Relaxed structures from a DFT study of atomic I adsorbed on Ru(0001) precovered with 2.9 tmm per nm²

They can include metastable forms and reference structures, such as a clean host or a free molecule. Learned potentials proposed many of the starting structures, and made any amorphous part.

A slab (C12H18IRu64), relaxed in rev-vdW-DF2 with the first 32 atoms held:
95
Lattice="10.8425 0 0 -5.4212 9.3898 0 0 0 22.5" pbc="T T F"
Ru 0 1.565 6
Ru 2.711 1.565 6
Ru 5.421 1.565 6
Ru 8.132 1.565 6
Ru -1.355 3.912 6
Ru 1.355 3.912 6
Ru 4.066 3.912 6
Ru 6.777 3.912 6
Ru -2.711 6.26 6
Ru 0 6.26 6
Ru 2.711 6.26 6
Ru 5.421 6.26 6
Ru -4.066 8.607 6
Ru -1.355 8.607 6
Ru 1.355 8.607 6
Ru 4.066 8.607 6
Ru 1.355 0.783 8.138
Ru 4.066 0.783 8.138
Ru 6.777 0.783 8.138
Ru 9.487 0.783 8.138
Ru 0 3.13 8.138
Ru 2.711 3.13 8.138
Ru 5.421 3.13 8.138
Ru 8.132 3.13 8.138
Ru -1.355 5.477 8.138
Ru 1.355 5.477 8.138
Ru 4.066 5.477 8.138
Ru 6.777 5.477 8.138
Ru -2.711 7.825 8.138
Ru 0 7.825 8.138
Ru 2.711 7.825 8.138
Ru 5.421 7.825 8.138
Ru 0.003 1.568 10.25
Ru 2.704 1.56 10.269
Ru 5.432 1.563 10.266
Ru 8.127 1.56 10.278
Ru -1.343 3.915 10.275
Ru 1.365 3.916 10.253
Ru 4.066 3.919 10.259
Ru 6.787 3.909 10.267
Ru -2.701 6.256 10.27
Ru 0.018 6.265 10.291
Ru 2.719 6.26 10.263
Ru 5.414 6.259 10.285
Ru -4.061 8.6 10.257
Ru -1.336 8.599 10.258
Ru 1.367 8.597 10.258
Ru 4.072 8.601 10.26
Ru 4.061 0.782 12.278
Ru 9.509 0.8 12.308
Ru 0.014 3.118 12.296
Ru 2.74 3.091 12.338
Ru 5.424 3.132 12.29
Ru 8.155 3.134 12.318
Ru -1.346 5.478 12.319
Ru 6.783 5.466 12.314
Ru -2.687 7.857 12.309
Ru 1.316 0.751 12.398
Ru 6.745 0.821 12.351
Ru 1.362 5.442 12.372
Ru 4.08 5.467 12.367
Ru 5.423 7.797 12.357
Ru -0.007 7.851 12.376
Ru 2.709 7.866 12.375
C -3.083 9.205 14.231
C 0.129 1.06 14.312
H -2.674 8.186 14.44
C -4.527 9.219 14.412
H 9.887 0.94 14.517
C 6.52 0.977 14.511
C 2.99 3.016 14.479
C 2.833 4.446 14.491
C 1.492 5.014 14.501
C 4.028 5.256 14.515
C 5.658 7.93 14.497
C -0.039 8.123 14.531
C 2.469 8.294 14.487
C 1.162 8.927 14.492
I -2.654 4.685 14.614
H 2.96 0.577 14.71
H 5.572 1.411 14.849
H 0.49 1.975 14.789
H 3.982 2.671 14.799
H 0.713 4.303 14.814
H 7.392 1.495 14.921
H 4.922 4.729 14.872
H 6.302 7.125 14.866
H -0.898 8.663 14.927
H 3.234 8.977 14.863
H 2.19 2.454 14.963
H 1.394 5.954 15.046
H 3.933 6.242 14.959
H 0.051 7.133 14.981
H 2.504 7.342 15.019
H 4.698 7.945 15.005

A slab (C12H18IRu64), relaxed in rev-vdW-DF2 with the first 32 atoms held:
95
Lattice="10.8425 0 0 -5.4212 9.3898 0 0 0 22.5" pbc="T T F"
Ru 0 1.565 6
Ru 2.711 1.565 6
Ru 5.421 1.565 6
Ru 8.132 1.565 6
Ru -1.355 3.912 6
Ru 1.355 3.912 6
Ru 4.066 3.912 6
Ru 6.777 3.912 6
Ru -2.711 6.26 6
Ru 0 6.26 6
Ru 2.711 6.26 6
Ru 5.421 6.26 6
Ru -4.066 8.607 6
Ru -1.355 8.607 6
Ru 1.355 8.607 6
Ru 4.066 8.607 6
Ru 1.355 0.783 8.138
Ru 4.066 0.783 8.138
Ru 6.777 0.783 8.138
Ru 9.487 0.783 8.138
Ru 0 3.13 8.138
Ru 2.711 3.13 8.138
Ru 5.421 3.13 8.138
Ru 8.132 3.13 8.138
Ru -1.355 5.477 8.138
Ru 1.355 5.477 8.138
Ru 4.066 5.477 8.138
Ru 6.777 5.477 8.138
Ru -2.711 7.825 8.138
Ru 0 7.825 8.138
Ru 2.711 7.825 8.138
Ru 5.421 7.825 8.138
Ru -0.003 1.565 10.256
Ru 2.716 1.569 10.265
Ru 5.414 1.568 10.276
Ru 8.142 1.567 10.256
Ru -1.35 3.903 10.255
Ru 1.361 3.908 10.255
Ru 4.076 3.9 10.264
Ru 6.781 3.913 10.254
Ru -2.714 6.255 10.267
Ru 0.016 6.264 10.276
Ru 2.704 6.258 10.264
Ru 5.432 6.267 10.265
Ru -4.061 8.593 10.275
Ru -1.35 8.605 10.273
Ru 1.365 8.6 10.266
Ru 4.068 8.604 10.254
Ru 1.352 0.78 12.292
Ru 4.046 0.772 12.329
Ru 6.781 0.789 12.291
Ru 9.433 0.783 12.347
Ru 0.026 3.078 12.346
Ru 2.748 3.175 12.347
Ru 8.165 3.176 12.344
Ru -1.348 5.471 12.29
Ru 4.068 5.477 12.289
Ru -2.691 7.81 12.331
Ru 0.006 7.845 12.331
Ru 2.734 7.77 12.349
Ru 5.455 3.08 12.36
Ru 1.3 5.469 12.36
Ru 6.722 5.482 12.351
Ru 5.45 7.879 12.357
C 9.034 0.583 14.458
C 0.409 2.847 14.457
C 5.823 2.817 14.487
C 2.758 3.605 14.474
C 8.181 3.636 14.453
C 1.355 3.934 14.47
C 6.767 3.912 14.47
C 0.879 5.299 14.487
C 6.351 5.292 14.479
C 3.095 7.56 14.477
C 5.502 8.342 14.483
C 4.082 8.611 14.471
I -1.354 8.607 14.636
H 7.975 0.678 14.738
H 0.857 1.884 14.738
H -2.049 4.506 14.731
H -4.721 9.21 14.749
H 6.266 1.847 14.753
H 3.425 4.42 14.779
H -0.181 5.403 14.754
H 5.313 5.463 14.787
H 3.469 6.576 14.786
H 9.671 1.286 14.992
H 3.004 2.651 14.955
H 8.471 2.734 14.989
H -0.517 3.049 14.993
H 4.895 2.987 15.029
H 1.492 6.02 15.025
H 7.056 5.981 14.959
H 5.822 7.452 15.022
H 2.146 7.824 14.958

A slab (C12H18IRu64), relaxed in rev-vdW-DF2 with the first 32 atoms held:
95
Lattice="10.8425 0 0 -5.4212 9.3898 0 0 0 22.5" pbc="T T F"
Ru 0 1.565 6
Ru 2.711 1.565 6
Ru 5.421 1.565 6
Ru 8.132 1.565 6
Ru -1.355 3.912 6
Ru 1.355 3.912 6
Ru 4.066 3.912 6
Ru 6.777 3.912 6
Ru -2.711 6.26 6
Ru 0 6.26 6
Ru 2.711 6.26 6
Ru 5.421 6.26 6
Ru -4.066 8.607 6
Ru -1.355 8.607 6
Ru 1.355 8.607 6
Ru 4.066 8.607 6
Ru 1.355 0.783 8.138
Ru 4.066 0.783 8.138
Ru 6.777 0.783 8.138
Ru 9.487 0.783 8.138
Ru 0 3.13 8.138
Ru 2.711 3.13 8.138
Ru 5.421 3.13 8.138
Ru 8.132 3.13 8.138
Ru -1.355 5.477 8.138
Ru 1.355 5.477 8.138
Ru 4.066 5.477 8.138
Ru 6.777 5.477 8.138
Ru -2.711 7.825 8.138
Ru 0 7.825 8.138
Ru 2.711 7.825 8.138
Ru 5.421 7.825 8.138
Ru -0.006 1.563 10.25
Ru 2.724 1.571 10.254
Ru 5.427 1.57 10.272
Ru 8.126 1.555 10.274
Ru -1.36 3.916 10.263
Ru 1.375 3.899 10.264
Ru 4.067 3.904 10.268
Ru 6.771 3.904 10.262
Ru 2.719 6.25 10.274
Ru 5.422 6.243 10.265
Ru -2.708 6.258 10.284
Ru 0.004 6.261 10.27
Ru -4.061 8.597 10.26
Ru -1.346 8.605 10.264
Ru 1.357 8.61 10.252
Ru 4.062 8.602 10.265
Ru 4.017 0.734 12.333
Ru 1.275 0.751 12.326
Ru 9.48 0.782 12.292
Ru -0.005 3.145 12.286
Ru 8.15 3.125 12.323
Ru -1.351 5.463 12.32
Ru 1.37 5.455 12.298
Ru 6.788 5.519 12.348
Ru -2.677 7.843 12.321
Ru 5.41 7.814 12.291
Ru 6.753 0.771 12.371
Ru 2.679 3.078 12.386
Ru 5.449 3.124 12.377
Ru 4.051 5.46 12.374
Ru 0.018 7.786 12.359
Ru 2.73 7.828 12.354
C 3.129 0.138 14.254
C 2.005 1.072 14.407
H -2.599 8.464 14.445
C 0.676 0.54 14.459
C 6.662 0.591 14.532
C 2.329 2.503 14.485
C 5.777 3.402 14.502
C 5.557 4.826 14.487
C 4.229 5.375 14.525
C 6.654 5.771 14.482
C 0.23 7.631 14.502
C 2.668 7.958 14.506
C 1.357 8.548 14.498
I -1.179 3.899 14.62
H -0.135 1.188 14.806
H 6.783 3.105 14.805
H 0.508 6.613 14.804
H 6.359 6.783 14.792
H -4.846 8.886 14.78
H 3.996 0.349 14.897
H 5.726 0.984 14.922
H 1.547 3.119 14.94
H 4.245 6.383 14.932
H 2.65 6.96 14.936
H 3.472 8.589 14.905
H 7.538 1.102 14.95
H 3.292 2.675 14.976
H 5.007 2.825 15.022
H 3.441 4.749 14.951
H 7.58 5.458 14.963
H -0.677 7.956 15.014

A slab (C12H18IRu64), relaxed in rev-vdW-DF2 with the first 32 atoms held:
95
Lattice="10.8425 0 0 -5.4212 9.3898 0 0 0 22.5" pbc="T T F"
Ru 0 1.565 6
Ru 2.711 1.565 6
Ru 5.421 1.565 6
Ru 8.132 1.565 6
Ru -1.355 3.912 6
Ru 1.355 3.912 6
Ru 4.066 3.912 6
Ru 6.777 3.912 6
Ru -2.711 6.26 6
Ru 0 6.26 6
Ru 2.711 6.26 6
Ru 5.421 6.26 6
Ru -4.066 8.607 6
Ru -1.355 8.607 6
Ru 1.355 8.607 6
Ru 4.066 8.607 6
Ru 1.355 0.783 8.138
Ru 4.066 0.783 8.138
Ru 6.777 0.783 8.138
Ru 9.487 0.783 8.138
Ru 0 3.13 8.138
Ru 2.711 3.13 8.138
Ru 5.421 3.13 8.138
Ru 8.132 3.13 8.138
Ru -1.355 5.477 8.138
Ru 1.355 5.477 8.138
Ru 4.066 5.477 8.138
Ru 6.777 5.477 8.138
Ru -2.711 7.825 8.138
Ru 0 7.825 8.138
Ru 2.711 7.825 8.138
Ru 5.421 7.825 8.138
Ru 0.008 1.57 10.275
Ru 2.718 1.578 10.264
Ru 5.427 1.556 10.251
Ru 8.146 1.557 10.266
Ru -1.338 3.911 10.263
Ru 1.367 3.909 10.268
Ru 4.058 3.914 10.254
Ru 6.787 3.914 10.262
Ru -2.705 6.255 10.284
Ru 0.015 6.253 10.262
Ru 2.709 6.255 10.269
Ru 5.422 6.258 10.264
Ru -4.063 8.6 10.27
Ru -1.351 8.594 10.262
Ru 1.371 8.597 10.272
Ru 4.069 8.601 10.252
Ru 1.372 0.802 12.299
Ru 4.061 0.762 12.287
Ru 6.785 0.773 12.289
Ru 5.487 3.071 12.328
Ru 8.146 3.12 12.291
Ru -1.392 5.458 12.346
Ru 4.131 5.46 12.335
Ru 6.748 5.491 12.323
Ru -2.699 7.828 12.32
Ru -0.001 7.838 12.324
Ru 9.481 0.793 12.357
Ru 0.024 3.122 12.374
Ru 2.771 3.122 12.385
Ru 1.353 5.498 12.376
Ru 2.734 7.806 12.37
Ru 5.452 7.856 12.358
C 5.095 4.979 14.254
C 4.849 3.539 14.41
C 9.397 0.68 14.508
C 5.976 2.657 14.46
C 3.449 3.104 14.485
C 0.008 3.323 14.523
C -0.181 4.748 14.487
C -1.547 5.225 14.484
H 6.166 5.252 14.455
C 0.945 5.648 14.5
C 2.931 7.826 14.531
C 5.472 8.117 14.502
C 4.117 8.639 14.499
I -1.433 8.764 14.621
H 5.823 1.63 14.805
H 6.931 3.093 14.78
H -2.276 4.465 14.797
H 0.702 6.668 14.803
H -4.625 8.864 14.808
H 8.449 1.062 14.906
H -0.571 1.16 14.938
H 3.305 2.118 14.938
H -0.872 2.832 14.931
H 4.468 5.626 14.884
H 3.054 6.819 14.922
H 2.051 8.333 14.945
H 0.944 2.954 14.951
H 2.815 3.852 14.974
H 1.829 5.266 15.018
H -1.739 6.187 14.959
H 5.641 7.168 15.011

A slab (C12H18IRu64), relaxed in rev-vdW-DF2 with the first 32 atoms held:
95
Lattice="10.8425 0 0 -5.4212 9.3898 0 0 0 22.5" pbc="T T F"
Ru 0 1.565 6
Ru 2.711 1.565 6
Ru 5.421 1.565 6
Ru 8.132 1.565 6
Ru -1.355 3.912 6
Ru 1.355 3.912 6
Ru 4.066 3.912 6
Ru 6.777 3.912 6
Ru -2.711 6.26 6
Ru 0 6.26 6
Ru 2.711 6.26 6
Ru 5.421 6.26 6
Ru -4.066 8.607 6
Ru -1.355 8.607 6
Ru 1.355 8.607 6
Ru 4.066 8.607 6
Ru 1.355 0.783 8.138
Ru 4.066 0.783 8.138
Ru 6.777 0.783 8.138
Ru 9.487 0.783 8.138
Ru 0 3.13 8.138
Ru 2.711 3.13 8.138
Ru 5.421 3.13 8.138
Ru 8.132 3.13 8.138
Ru -1.355 5.477 8.138
Ru 1.355 5.477 8.138
Ru 4.066 5.477 8.138
Ru 6.777 5.477 8.138
Ru -2.711 7.825 8.138
Ru 0 7.825 8.138
Ru 2.711 7.825 8.138
Ru 5.421 7.825 8.138
Ru 5.424 6.259 10.247
Ru 0 1.555 10.267
Ru 2.724 1.577 10.265
Ru 5.429 1.573 10.256
Ru 8.137 1.558 10.271
Ru -1.352 3.905 10.268
Ru 1.359 3.91 10.266
Ru 4.079 3.918 10.29
Ru 6.77 3.921 10.258
Ru -2.714 6.261 10.276
Ru 0.002 6.26 10.264
Ru 2.722 6.259 10.264
Ru -4.056 8.604 10.267
Ru -1.346 8.595 10.253
Ru 1.361 8.585 10.27
Ru 4.078 8.595 10.262
Ru 6.78 0.747 12.287
Ru 1.367 0.802 12.299
Ru 4.01 0.816 12.332
Ru 9.476 0.778 12.301
Ru 0.016 3.115 12.307
Ru 2.699 3.159 12.333
Ru -1.367 5.493 12.308
Ru 1.352 5.472 12.319
Ru 0.017 7.878 12.342
Ru 5.443 7.865 12.349
Ru 5.458 3.115 12.366
Ru 8.159 3.067 12.353
Ru 4.119 5.495 12.373
Ru 6.844 5.462 12.353
Ru -2.679 7.813 12.369
Ru 2.703 7.829 12.356
C 7.653 4.912 14.325
C 3.365 0.91 14.416
C -0.039 8.73 14.371
C -1.466 8.989 14.435
C 8.371 2.535 14.506
C 5.918 3.039 14.492
C 7.307 3.491 14.45
H -2.108 5.068 14.527
C 4.267 5.818 14.509
C 4.04 7.247 14.48
C -2.323 7.827 14.503
C 2.707 7.761 14.514
C 5.169 8.147 14.468
H 6.032 0.202 14.595
H 2.28 0.91 14.634
I 1.171 3.953 14.626
H 8.104 1.519 14.814
H -1.787 6.936 14.841
H 4.941 9.181 14.771
H 3.876 1.747 14.89
H 5.838 2.031 14.91
H -1.5 2.868 14.872
H 5.258 5.562 14.876
H 7.086 5.624 14.943
H 1.96 7.046 14.867
H 2.597 8.761 14.944
H 5.209 3.71 14.982
H 3.482 5.237 15.001
H 6.041 7.751 14.986
H 0.273 7.855 14.951
H -3.237 7.993 15.071
